DFT results

- N-for-O substitution with extra H near the interface of a-SiO$_2$ capping a-InGaZnO$_4$ (model 2), 1.5 Å from interface 1 on the amorphous InGaZnO$_4$ side: r2SCAN (remark: one site in one model; not checked against measurements) energy change on passivation, atoms exchanged with H$_2$ molecules, Fermi level at midgap of amorphous InGaZnO$_4$ (negative if exothermic) -2.10 eV
- defect complex V_O + 2 H near the heterointerface of an amorphous Al$_2$O$_3$ film on amorphous InGaZn$_4$O$_7$, 6.4 Å from interface 1 on the amorphous InGaZn$_4$O$_7$ side: HISS (remark: one site in one model; a lower structure may be missing; the passivant doesn't stay bonded at the defect; includes a wider rearrangement of the stack; not checked against measurements) energy change on passivation, atoms exchanged with H$_2$ molecules, Fermi level at midgap of amorphous InGaZn$_4$O$_7$ (negative if exothermic) -3.46 eV
- N dangling bond (backed by three Ga) with added H near the interface of SiO2 on the polar faces of GaN, depth 1.1 Å in the GaN, N-polar (000$\bar{1}$) face against SiO$_2$, interface 2: HISS (remark: one site in one model; a lower structure may be missing; not checked against measurements) defect passivation energy with a reservoir of H$_2$ molecules and a mid-gap Fermi level in GaN (negative for an exothermic reaction) -2.75 eV
- Si vacancy with added 2 H near the interface of SiO2 on 4H-SiC(11-20), 2.3 Å into the 4H-SiC from interface 1: HISS (remark: one site in one model; the defect moves or rebonds away from this site; a broken-symmetry spin state; not checked against measurements) passivation reaction energy referenced to H$_2$ molecules, with the Fermi level at midgap of 4H-SiC (negative = exothermic) -2.62 eV
- defect complex V_O + 2 H near the heterointerface of an amorphous Al$_2$O$_3$ film on amorphous InGaZnO$_4$, 2.5 Å from interface 2 on the amorphous InGaZnO$_4$ side: HSE06 (remark: one site in one model; a nearby site is lower; a lower state of another sort isn't counted; a lower structure may be missing; the passivant doesn't stay bonded at the defect; includes a wider rearrangement of the stack; an unsure charge correction; not checked against measurements) energy change on passivation, atoms exchanged with H$_2$ molecules, Fermi level at midgap of amorphous InGaZnO$_4$ (negative if exothermic) -3.49 eV
- magnesium on the zinc site with added hydrogen near the interface of a-HfO$_2$ on a-InGaZn$_4$O$_7$, 2.3 Å from interface 1 on the amorphous InGaZn$_4$O$_7$ side: HISS (remark: one site in one model; not checked against measurements) energy change on passivation, atoms exchanged with H$_2$ molecules, Fermi level at midgap of amorphous InGaZn$_4$O$_7$ (negative if exothermic) -2.29 eV
- Ge on In's site with added H near the interface of amorphous Al2O3 on bixbyite In2O3(001), 3.7 Å into the bixbyite In2O3 from interface 1: r2SCAN (remark: one site in one model; not checked against measurements) energy of the passivation reaction (products minus reactants), with the atomic chemical potential set by H$_2$ molecules and E$_F$ at the centre of the gap of bixbyite In$_2$O$_3$ -0.79 eV
- germanium on the indium site with added hydrogen near the interface of a-HfO$_2$ on a-In$_3$GaZn$_2$O$_8$, 3.3 Å from interface 1 on the amorphous In$_3$GaZn$_2$O$_8$ side: HISS (remark: one site in one model; its depth differs with its charge; not checked against measurements) energy change on passivation, atoms exchanged with H$_2$ molecules, Fermi level at midgap of amorphous In$_3$GaZn$_2$O$_8$ (negative if exothermic) -1.39 eV
- near-interface N–H complex (N on the Si site) in SiO$_2$/Si(001), d$_{int}$ = 2.8 Å (in Si, from interface #1): HISS (remark: one site in one model; includes a wider rearrangement of the stack; not checked against measurements) ΔE$_{pass}$ (molecular H$_2$ reference, E$_F$ at Si midgap, negative if exothermic) -1.04 eV
- aluminum on the gallium site with added hydrogen near the interface of a-HfO$_2$ on a-InGaZnO$_4$, 6.4 Å from interface 1 on the amorphous InGaZnO$_4$ side: HSE06 (remark: one site in one model; not checked against measurements) energy change on passivation, atoms exchanged with H$_2$ molecules, Fermi level at midgap of amorphous InGaZnO$_4$ (negative if exothermic) -1.82 eV
- Ge dangling bond (backed by two O and one Ge) with added H near the interface of GeO2 on Ge(001) (model 2), 1.2 Å from interface 1 on the amorphous GeO$_2$ side: HISS (remark: one site in one model; a lower structure may be missing; not checked against measurements) ΔE$_{pass}$ (molecular H$_2$ reference, E$_F$ at Ge midgap, negative if exothermic) -0.82 eV
- an O vacancy with added 2 H near the interface of Al2O3 on Si(001), 0.2 Å into the amorphous Al2O3 from interface 1, the upper (001) face of Si against Al2O3: HISS (remark: one site in one model; not checked against measurements) ΔE$_{pass}$ (molecular H$_2$ reference, E$_F$ at Si midgap, negative if exothermic) -0.46 eV
- N dangling bond (backed by two Si) with added H near the interface of SiO2 on Si3N4, 5.1 Å from interface 1 on the amorphous Si$_3$N$_4$ side: r2SCAN (remark: one site in one model; a lower structure may be missing; not checked against measurements) energy change on passivation, atoms exchanged with H$_2$ molecules, Fermi level at midgap of amorphous Si$_3$N$_4$ (negative if exothermic) -1.27 eV
- an O vacancy with added 2 H near the interface of amorphous Al2O3 on amorphous InGa3Zn2O8, 0.8 Å into the amorphous InGa3Zn2O8 from interface 2: HSE06 (remark: one site in one model; a lower structure may be missing; the passivant doesn't stay bonded at the defect; not checked against measurements) energy change on passivation, atoms exchanged with H$_2$ molecules, Fermi level at midgap of amorphous InGa$_3$Zn$_2$O$_8$ (negative if exothermic) -3.51 eV
- W on Ga's site with added H near the interface of amorphous HfO2 on amorphous InGa3Zn2O8, 1.5 Å into the amorphous InGa3Zn2O8 from interface 1: HISS (remark: one site in one model; includes a wider rearrangement of the stack; not checked against measurements) energy change on passivation, atoms exchanged with H$_2$ molecules, Fermi level at midgap of amorphous InGa$_3$Zn$_2$O$_8$ (negative if exothermic) -2.89 eV
- silicon on the indium site with added hydrogen near the interface of a-Al$_2$O$_3$ on a-In$_3$GaZn$_2$O$_8$, 2.3 Å from interface 1 on the amorphous In$_3$GaZn$_2$O$_8$ side: HSE06 (remark: one site in one model; includes a wider rearrangement of the stack; not checked against measurements) energy change on passivation, atoms exchanged with H$_2$ molecules, Fermi level at midgap of amorphous In$_3$GaZn$_2$O$_8$ (negative if exothermic) -1.99 eV
- Al on In's site with added H near the interface of amorphous HfO2 on amorphous In2O3, 0.3 Å into the amorphous In2O3 from interface 1: r2SCAN (remark: one site in one model; not checked against measurements) energy change on passivation, atoms exchanged with H$_2$ molecules, Fermi level at midgap of amorphous In$_2$O$_3$ (negative if exothermic) -1.70 eV
- an N dangling bond (backed by two Si) with added H near the interface of Si3N4 on Si(001), 3.4 Å into the amorphous Si3N4 from interface 1: HSE06 (remark: one site in one model; a lower structure may be missing; not checked against measurements) ΔE$_{pass}$ (molecular H$_2$ reference, E$_F$ at Si midgap, negative if exothermic) -1.39 eV
- N dangling bond (backed by three Ga) with added H near the interface of SiO2 on the polar faces of Al0.25Ga0.75N, depth 1.1 Å in the Al$_{0.25}$Ga$_{0.75}$N, N-polar (000$\bar{1}$) face against SiO$_2$, interface 2: r2SCAN (remark: one site in one model; a lower structure may be missing; not checked against measurements) defect passivation energy with a reservoir of H$_2$ molecules and a mid-gap Fermi level in Al$_{0.25}$Ga$_{0.75}$N (negative for an exothermic reaction) -2.54 eV
- In dangling bond (backed by two As and one O) with added H near the interface of HfO2 on In-terminated InAs(001), 0.2 Å into the InAs from interface 1, its upper cation-terminated (001) face against HfO$_2$: r2SCAN (remark: one site in one model; a lower structure may be missing; not checked against measurements) defect passivation energy with a reservoir of H$_2$ molecules and a mid-gap Fermi level in InAs (negative for an exothermic reaction) 0.43 eV